Calculated properties

r2SCAN predicts that Ti6Ir2In (C2/m) has a V/N of 16.3 Å3/atom.
r2SCAN predicts that orthorhombic La2Pt8B (No. 38) has a bulk resistivity times mean free path along the axis where the product is largest of 41.6 ×10⁻¹⁶ Ω m².
r2SCAN+rVV10 shifted to the HSE06 gap gives triclinic C11H9Cl2NO2 (No. 2) a n_∞ of 1.80, a high-frequency relative permittivity of 3.26, a refractive index at 589 nm of 1.87, a Δn(λ → ∞) of 0.507, an optical anisotropy Δn (589 nm) of 0.611 and an Abbe number of 16.
r2SCAN+rVV10 gives monoclinic C4H10N2O10Zn (No. 15) a C46 of 2.9 GPa.